First-principles data

rhombohedral aluminum monotelluride (AlTe) (space group R-3m, rhombohedral), under biaxial strain of +1.5% in the (0001) plane, other dimensions fixed; HSE06+D3(BJ); theoretical E_g^dir: 1.892 eV
AuSnAs (space group R3m); DFT-PBEsol; elastic stiffness constant C13: 34.59 GPa; elastic stiffness constant C33: 230.6 GPa; elastic stiffness constant C44: 6.25 GPa; ν (Hill average): 0.338
anti-ThCr2Si2-type La₂BiO₂; DFT-PBEsol; volume per atom: 22.9 Å³/atom
cubic Ag₃Ga (space group Pm-3m, cubic), biaxially strained by -0.8% in the (111) plane; DFT-r2SCAN; a-axis length: 4.064 angstrom; mass per unit volume: 9.729 g cm⁻³; nearest-neighbor distance averaged over all atoms: 2.859 angstrom; shortest Ga–neighbor distance in the first coordination shell: 2.859 angstrom; maximum distance from Ga to its first-shell neighbors: 2.889 angstrom; relative change in the (111) interplanar spacing: 0.780 %
HgZn4Te5 (space group P3m1); DFT-PBEsol; theoretical E_g^dir: 0.356 eV
tetragonal Y₃Fe₂Mg (space group P4/mmm, tetragonal); DFT-HSE06 (remark: doubtful: it relaxed to a cell whose proportions differ from the given one's by over 8%); formation energy per atom: -0.03 eV per atom
orthorhombic lanthanum oxide (La₂O₃) (space group Pnma, orthorhombic); r²SCAN+D3(BJ)-ATM; mean clamped-ion dielectric constant: 4.702; orientationally averaged refractive index in the long-wavelength limit: 2.168 [observed: La2O3 (P-3m1): electronic permittivity 4 (from refractive index squared), refractive index 1.89 (at 2000 nm)]
rhombohedral CdHgZn₂Se₄ (space group R3m, rhombohedral); Stillinger-Weber (force field); volume per atom: 25.2 Å³/atom
hexagonal MoGeSi (space group P-62m, hexagonal); DFT-r2SCAN; near-Fermi-level density of states (DOS, window half-width ≈ 0.2 eV): 0.584 states/eV per atom
HfTa3Nb2C6 (space group P3m1); MACE-MPA-0 (machine-learned potential); elastic stiffness constant C44: 229.1 GPa; ν (Hill average): 0.254; longitudinal sound velocity v_l (polycrystalline): 7.240 km/s; polycrystalline transverse sound velocity: 4.155 km/s; elastic-constant Debye temperature T_D: 609.8 K
orthorhombic NbVCu₈ (space group Cmmm, orthorhombic); PET-OMat-S (machine-learned potential); bulk modulus K: 147 GPa
monoclinic CuAgB₂S₂Se₂ (space group C2, monoclinic), biaxially strained by +0.8% in the (010) plane; PET-OMat-S (machine-learned potential); volume per atom: 16.8 Å³/atom
tetragonal Nb₃Au₂ (space group I4/mmm, tetragonal), uniaxial strain ∥ [100]: +1.5%; DFT-HSE06 (remark: without LO-TO splitting); maximum zone-center phonon frequency (no LO-TO splitting): 254 cm⁻¹
tetragonal K₂Ba₂AsP (space group P-4m2, tetragonal); DFT-PBEsol (remark: doubtful); static dielectric constant: 10.6
HfZrB4 (space group Pmmm), 1 + 1 superlattice; DFT-PBEsol; dimensionless electron–phonon coupling λ_el-ph: 0.118; mean free path of electrons at 300 K: 49.02 nm
MgAgAs-type TiPtGe, biaxially strained by +1.6% in the (001) plane; GW (G0W0 from PBE); theoretical band gap: 1.16 eV